DFT results

| Formula | Space group | Theory | Remark | ΔE relative to R3c [meV atom⁻¹] |
|---|---|---|---|---|
| LiTaO₃ (lithium tantalate) | Cmcm, #63 | PET-MAD-S 1.6 (machine-learned potential) | - | 197.1 |
| paraelectric LiNbO3 | R-3c | PW91 | doubtful: it includes the strain energy of another functional's geometry | 27.38 |
| GaScO₃ | Pnma, #62 | MACE-MPA-0 (machine-learned potential) | - | 13.81 |
| T1-phase sodium niobate | - | SevenNet-0 (machine-learned potential) | - | 10.99 |